Calculated properties

With PBEsol, we obtain for polar orthorhombic (Pca21) Hf0.5Zr0.5O2 with Nb on 6.25% of the cation sites and N on 3.12% of the anion sites (stress-free, one quasi-random Hf15Zr15Nb2O62N2 cell, uniform polarization reversal with the polar and spacer layers swapping roles) (remark: not checked against measurements; another path to the same state is lower) a ferroelectric switching barrier of 88.2 meV per formula unit.

With PBEsol, we obtain for GaN (wurtzite) (ε = -1% (biaxial), (0001) film, collective wurtzite-to-wurtzite inversion via the layered-hexagonal geometry) (remark: not checked against measurements) a ferroelectric switching barrier of 612.7 meV per formula unit.

With LDA, we obtain for wurtzite Al0.75Sc0.25N with Si on 12.5% of the cation sites and compensating vacancies on 4.17% of the cation sites (stress-free, one quasi-random Al28Sc12Si6N48 cell, uniform polarization reversal through the layered hexagonal structure) (remark: not checked against measurements; includes an atom's hop to another site) a ferroelectric switching barrier of 139.6 meV per formula unit, an energy of the polarization-reversed state with respect to the starting state, for a fixed dopant arrangement of 26.0 meV per formula unit and a c-axis spontaneous polarization, half the polarization change on switching of 114.8 μC cm⁻².

With HSE06 on r²SCAN+rVV10 geometries, we obtain for wurtzite-type GaN with gadolinium substituted on 16.7% of the cation sites (uniform switching path through layered-hexagonal, (0001) film, ε_biax = -3%, one quasirandom Ga40Gd8N48 cell) (remark: not checked against measurements) a ferroelectric switching barrier of 521.7 meV per formula unit.

With PBEsol, we obtain for polar orthorhombic (Pca21) HfO2 with Ti on 6.25% of the cation sites ((111) film at +2% biaxial strain, one quasi-random Hf30Ti2O64 cell, uniform polarization reversal with oxygen crossing the cation planes, through Pbcm) (remark: not checked against measurements) a ferroelectric switching barrier of 173.6 meV per formula unit, an energy of the polarization-reversed state with respect to the starting state, for a fixed dopant arrangement of 3.7 meV per formula unit and a c-axis spontaneous polarization, half the polarization change on switching of 73.2 μC cm⁻².

With r2SCAN, we obtain for polar orthorhombic (Pca2_1) HfO2, Al on 6.25% of cation sites, Ti on 3.12% of cation sites, compensating O vacancies on 1.56% of O sites (fully relaxed, one Hf29Al2TiO63 SQS, uniform switching through the tetragonal P4_2/nmc structure) (remark: not checked against measurements; the tetragonal structure is distorted) a ferroelectric switching barrier of 66.5 meV per formula unit, an energy of the polarization-reversed state with respect to the starting state, for a fixed dopant arrangement of 43.8 meV per formula unit and a c-axis spontaneous polarization, half the polarization change on switching of 42.5 μC cm⁻².

Calculations on polar orthorhombic (Pca2_1) ZrO2, Gd on 12.5% of cation sites, Ti on 6.25% of cation sites, compensating O vacancies on 3.12% of O sites (zero pressure, single Zr26Gd4Ti2O62 SQS realization, uniform (no nucleation or domain walls) switching via Pbcm with through-plane O displacement past the cations) with HSE06 on r²SCAN+rVV10 geometries (remark: not checked against measurements; the polar phase is strongly distorted) yield a ferroelectric switching barrier of 143.4 meV per formula unit.

With HSE06 on r²SCAN+rVV10 geometries, we obtain for polar orthorhombic (Pca2_1) Hf0.5Zr0.5O2, Al on 6.25% of cation sites, Ge on 3.12% of cation sites, compensating O vacancies on 1.56% of O sites (fully relaxed, one Zr15Hf14Al2GeO63 SQS, uniform switching through the tetragonal P4_2/nmc structure) (remark: not checked against measurements; the tetragonal structure is distorted) a ferroelectric switching barrier of 50.5 meV per formula unit.

Calculations on scandium-doped wurtzite GaN (41.7% of cation sites) with dopants filling consecutive basal planes in turn (unstressed, Ga28Sc20N48 simulation cell, collective (uniform) polarization switching through a layered hexagonal intermediate structure) with HSE06 on r²SCAN+rVV10 geometries (remark: not checked against measurements) yield a ferroelectric switching barrier of 162.5 meV per formula unit.

With LDA, we obtain for wurtzite-type Al0.75Sc0.25N with lanthanum substituted on 16.7% of the cation sites (fully relaxed, one Al28Sc12La8N48 SQS, uniform switching through the layered hexagonal (P6_3/mmc) structure) (remark: not checked against measurements) a ferroelectric switching barrier of 138.4 meV per formula unit, an energy of the polarization-reversed state with respect to the starting state, for a fixed dopant arrangement of -6.6 meV per formula unit and a c-axis spontaneous polarization, half the polarization change on switching of 104.0 μC cm⁻².

Calculations on indium-doped wurtzite AlN (16.7% of cation sites) with dopants filling consecutive basal planes in turn (lowest unconstrained ferroelectric switching pathway identified for 48 f.u., Al40In8N48 supercell, zero external stress) with HSE06 on r²SCAN+rVV10 geometries (remark: not checked against measurements) yield a ferroelectric switching barrier of 94.4 meV per formula unit.

With PBEsol, we obtain for polar orthorhombic (Pca2_1) ZrO2, Al on 3.12% of cation sites, Ga on 3.12% of cation sites, compensating O vacancies on 1.56% of O sites (0 GPa, one Zr30AlGaO63 quasirandom supercell, lowest of the unconstrained ferroelectric switching paths found, 32 formula units) (remark: not checked against measurements) a ferroelectric switching barrier of 25.4 meV per formula unit.

With HSE06 on r²SCAN+rVV10 geometries, we obtain for barium-doped ZrO2 in the polar Pca2_1 phase, Ba on 3.12% of cation sites with compensating V_O on 1.56% of O sites ((001) film, 0% biaxial strain, Zr31BaO63 SQS cell, homogeneous polarization switching with polar and spacer layers interchanged) (remark: not checked against measurements) a ferroelectric switching barrier of 49.1 meV per formula unit.

Calculations on Mg and Ta co-doped wurtzite AlN (16.7% and 8.33% of cation sites, respectively) ((0001) film under +1% biaxial strain, one quasirandom Al36Mg8Ta4N48 supercell, lowest of the unconstrained polarization-reversal paths found, 48 f.u. reversed) with HSE06 on r²SCAN+rVV10 geometries (remark: not checked against measurements) yield a ferroelectric switching barrier of 75.3 meV per formula unit.

Calculations on polar orthorhombic (Pca21) ZrO2 with Ti on 6.25% of the cation sites ((111) film at +1% biaxial strain, one quasi-random Zr30Ti2O64 cell, uniform polarization reversal through the tetragonal structure) with r2SCAN (remark: not checked against measurements) yield a ferroelectric switching barrier of 36.1 meV per formula unit, an energy of the polarization-reversed state with respect to the starting state, for a fixed dopant arrangement of 6.4 meV per formula unit and a c-axis spontaneous polarization, half the polarization change on switching of 45.6 μC cm⁻².

With HSE06 on r²SCAN+rVV10 geometries, we obtain for wurtzite-type AlN with lanthanum substituted on 8.33% of the cation sites (uniform switching path through layered-hexagonal, (0001) film, ε_biax = -3%, one quasirandom Al44La4N48 cell) (remark: not checked against measurements) a ferroelectric switching barrier of 574.5 meV per formula unit.

With LDA, we obtain for polar orthorhombic (Pca21) HfO2 with Sr on 3.12% of the cation sites and compensating vacancies on 1.56% of the O sites ((001) film at -1% biaxial strain, one quasi-random Hf31SrO63 cell, uniform polarization reversal through the tetragonal structure) (remark: not checked against measurements; the tetragonal structure is distorted) a ferroelectric switching barrier of 69.0 meV per formula unit, an energy of the polarization-reversed state with respect to the starting state, for a fixed dopant arrangement of 31.3 meV per formula unit and a c-axis spontaneous polarization, half the polarization change on switching of 54.3 μC cm⁻².

With HSE06 on r²SCAN+rVV10 geometries, we obtain for wurtzite-type Al0.75Sc0.25N with yttrium substituted on 16.7% of the cation sites (fully relaxed, one Al28Sc12Y8N48 SQS, uniform switching through the layered hexagonal (P6_3/mmc) structure) (remark: not checked against measurements) a ferroelectric switching barrier of 112.8 meV per formula unit.

Calculations on wurtzite-type GaN with boron substituted on 4.17% of the cation sites (uniform switching path through layered-hexagonal, (0001) film, ε_biax = +2%, one quasirandom Ga46B2N48 cell) with PBEsol (remark: not checked against measurements) yield a ferroelectric switching barrier of 438.8 meV per formula unit and an energy of the polarization-reversed state with respect to the starting state, for a fixed dopant arrangement of 0.0 meV per formula unit.

With HSE06 on r²SCAN+rVV10 geometries, we obtain for polar orthorhombic (Pca21) HfO2 with Gd on 3.12% of the cation sites, Sc on 3.12% of the cation sites and compensating vacancies on 1.56% of the O sites (stress-free, one quasi-random Hf30GdScO63 cell, uniform polarization reversal with oxygen crossing the cation planes, through Pbcm) (remark: not checked against measurements) a ferroelectric switching barrier of 192.4 meV per formula unit.

Calculations on polar orthorhombic (Pca21) Hf0.5Zr0.5O2 with Ge on 6.25% of the cation sites ((001) film at -1% biaxial strain, one quasi-random Hf15Zr15Ge2O64 cell, uniform polarization reversal with the polar and spacer layers swapping roles) with PBEsol (remark: not checked against measurements) yield a ferroelectric switching barrier of 35.8 meV per formula unit, an energy of the polarization-reversed state with respect to the starting state, for a fixed dopant arrangement of 0.1 meV per formula unit and a c-axis spontaneous polarization, half the polarization change on switching of 49.3 μC cm⁻².

With PBEsol, we obtain for wurtzite AlN with Y on 16.7% of the cation sites ((0001) film at -1% biaxial strain, one quasi-random Al40Y8N48 cell, lowest unconstrained path found for polarization reversal in 48 formula units) (remark: not checked against measurements) a ferroelectric switching barrier of 61.8 meV per formula unit.

With r2SCAN, we obtain for scandium-doped Hf0.5Zr0.5O2 in the polar Pca2_1 phase, Sc on 6.25% of cation sites with compensating V_O on 1.56% of O sites ((001)-oriented film at -2% epitaxial strain, biaxial, one Hf15Zr15Sc2O63 special quasirandom structure, uniform switching through the t-phase) (remark: not checked against measurements) a ferroelectric switching barrier of 48.7 meV per formula unit, an energy of the polarization-reversed state with respect to the starting state, for a fixed dopant arrangement of 6.8 meV per formula unit and a c-axis spontaneous polarization, half the polarization change on switching of 54.6 μC cm⁻².

With HSE06 on r²SCAN+rVV10 geometries, we obtain for polar orthorhombic (Pca21) ZrO2 with La on 6.25% of the cation sites, Si on 3.12% of the cation sites and compensating vacancies on 1.56% of the O sites (stress-free, one quasi-random Zr29La2SiO63 cell, uniform polarization reversal through the tetragonal structure) (remark: not checked against measurements; probably an upper bound) a ferroelectric switching barrier of 34.2 meV per formula unit.